nitrided SiO2 on Si(001), added N atom (bonded to 3 Si at 1.83 to 1.85 Å; 1.8 Å into the Si from the interface) at a Si dangling bond (backed by three Si) with N in place of the Si (charge 0; 1.8 Å into the Si from the interface) in a stack by HSE06 (remark: one small model of the interface) → q_N (IAO, ground state) -0.96 e
polar-oriented GaN with Si₃N₄ overlayers, N atom (bonded to 4 Ga at 1.91 to 2.00 Å; 2.4 Å from the defect's centre; 3.2 Å into the GaN from the interface at the N face (000-1) of GaN) at interstitial H (charge -1; 4.6 Å into the GaN from the interface at the N face (000-1) of GaN) in a stack by HSE06 (remark: one small model of the interface) → q_N (IAO, ground state) -0.87 e
polar-oriented GaN with SiO₂ overlayers, N atom (bonded to 1 Si at 1.88 Å and 3 Ga at 1.89 to 1.97 Å; bonded to the added Si; 1.6 Å into the GaN from the interface at the Ga face (0001) of GaN) at a Ga dangling bond (backed by three N) with Si in place of the Ga (charge 0; 0.6 Å into the GaN from the interface at the Ga face (0001) of GaN) in a stack by HSE06 (remark: one small model of the interface) → q_N (IAO, ground state) -0.90 e